Computed values

According to r²SCAN, tetragonal PbPd2Pr2 (P4/mbm) has a nearest neighbours (Pd–Pd) of 2.77 Å, a nearest neighbours (Pr–Pd) of 2.98 Å and a nearest neighbours (Pd–Pb) of 3.17 Å. According to r²SCAN, V2Fe3 (I4/mmm) has a nearest neighbours (Fe–Fe) of 2.51 Å and a nearest neighbours (V–Fe) of 2.52 Å. At the r²SCAN level, tetragonal Sn4Au3CuLa2 (P-4m2) shows a nearest neighbours (Au–Sn) of 2.65 Å, a nearest neighbours (Cu–Sn) of 2.69 Å and a nearest neighbours (La–Sn) of 3.47 Å. At the r²SCAN level, tetragonal PtPd2Ni (P4mm) shows a nearest neighbours (Ni–Pt) of 2.58 Å, a nearest neighbours (Ni–Pd) of 2.59 Å and a nearest neighbours (Pd–Pd) of 2.74 Å. At the r2SCAN+rVV10 level, monoclinic C8H4Cl2CuN2S4 (C2/m) shows a nearest neighbours (C–H) of 1.08 Å, a nearest neighbours (C–N) of 1.33 Å, a nearest neighbours (C–C) of 1.34 Å, a nearest neighbours (C–S) of 1.73 Å, a nearest neighbours (Cu–N) of 2.03 Å and a nearest neighbours (Cu–Cl) of 2.26 Å. At the r²SCAN level, monoclinic Ni2Ge (P21/m) shows a nearest neighbours (Ni–Ge) of 2.32 Å. At the r2SCAN+rVV10 level, triclinic Sb4O2S3 (P-1) shows a nearest neighbours (Sb–O) of 1.98 Å and a nearest neighbours (Sb–S) of 2.46 Å. At the r²SCAN level, orthorhombic InZnCuTi (Pmmm) shows a nearest neighbours (Cu–In) of 2.79 Å and a nearest neighbours (Ti–Zn) of 2.79 Å. At the r²SCAN level, monoclinic IrZnCa2O6 (C2/m) shows a nearest neighbours (Ir–O) of 1.93 Å, a nearest neighbours (Zn–O) of 2.05 Å and a nearest neighbours (Ca–O) of 2.30 Å. At the r2SCAN+U level, trigonal VMnNaCl6 (P-31c) shows a nearest neighbours (V–Cl) of 2.40 Å, a nearest neighbours (Mn–Cl) of 2.54 Å and a nearest neighbours (Na–Cl) of 2.82 Å. At the r2SCAN+U level, Sr2CoPdO6 (P-1) shows a nearest neighbours (Co–O) of 1.85 Å, a nearest neighbours (Pd–O) of 1.95 Å and a nearest neighbours (Sr–O) of 2.43 Å. According to r2SCAN+rVV10, monoclinic PaLiCsTe3 (P21/m) has a nearest neighbours (Li–Te) of 2.77 Å, a nearest neighbours (Pa–Te) of 3.00 Å and a nearest neighbours (Cs–Te) of 3.84 Å. According to r²SCAN, rhombohedral Bi2Ti3 (R-3m) has a nearest neighbours (Ti–Ti) of 2.82 Å and a nearest neighbours (Ti–Bi) of 2.92 Å. According to r²SCAN, CuAuAl (Ama2) has a nearest neighbours (Cu–Al) of 2.61 Å and a nearest neighbours (Cu–Au) of 2.67 Å. According to r2SCAN+rVV10, Cs2HgBiH (P21/m) has a nearest neighbours (Hg–H) of 1.86 Å, a nearest neighbours (Hg–Bi) of 2.88 Å and a nearest neighbours (Cs–H) of 3.17 Å. According to r²SCAN, tetragonal AlGa2CuY (I-4m2) has a nearest neighbours (Ga–Ga) of 2.43 Å, a nearest neighbours (Cu–Ga) of 2.51 Å, a nearest neighbours (Ga–Al) of 2.51 Å and a nearest neighbours (Y–Ga) of 3.10 Å. According to r2SCAN+U+rVV10, Cu5IrCl12 (C2/m) has a nearest neighbours (Cu–Cl) of 2.30 Å and a nearest neighbours (Ir–Cl) of 2.34 Å. According to r2SCAN+rVV10, monoclinic MgTlSbTe3 (P21/m) has a nearest neighbours (Mg–Te) of 2.79 Å, a nearest neighbours (Sb–Te) of 2.87 Å and a nearest neighbours (Tl–Te) of 3.38 Å. At the r²SCAN level, tetragonal Zr4Mg5Sc4 (I4/m) shows a nearest neighbours (Mg–Mg) of 3.01 Å, a nearest neighbours (Zr–Zr) of 3.07 Å and a nearest neighbours (Sc–Zr) of 3.17 Å. At the r2SCAN+rVV10 level, orthorhombic Pd2Y5Te2 (Cmce) shows a nearest neighbours (Y–Pd) of 2.96 Å and a nearest neighbours (Y–Te) of 3.18 Å. According to r²SCAN, cubic CaBa2AsO6 (Fm-3m) has a nearest neighbours (As–O) of 1.84 Å, a nearest neighbours (Ca–O) of 2.29 Å and a nearest neighbours (Ba–O) of 2.92 Å. At the r²SCAN level, rhombohedral ordered Mg0.5Cd0.5O (R3m) shows a nearest neighbours (Mg–O) of 1.94 Å and a nearest neighbours (Cd–O) of 2.17 Å. At the r²SCAN level, Sc6Fe2Pt (Immm) shows a nearest neighbours (Fe–Fe) of 2.12 Å, a nearest neighbours (Sc–Fe) of 2.61 Å and a nearest neighbours (Sc–Pt) of 2.78 Å. At the r2SCAN+rVV10 level, Ba2PbAsP (P21/m) shows a nearest neighbours (Pb–P) of 2.64 Å, a nearest neighbours (Pb–As) of 2.98 Å and a nearest neighbours (Ba–P) of 3.10 Å.